DFT results

[optB86b-vdW on r²SCAN geometries] cubic rhodium aluminide (space group Pm-3m), solute Ca atoms, rich limits set by the pure elements or spontaneous vacancies, ignoring other compounds (remark: the same calculation in r2SCAN missed its lab check; may not be converged with the cell's size; this route is in doubt): activation energy for Rh-vacancy-mediated diffusion at equilibrium under Rh-rich conditions, referenced to the most stable site = 8.88 eV, equilibrium E_a for Rh-vacancy-assisted diffusion from the ground-state site, Al-rich = 3.68 eV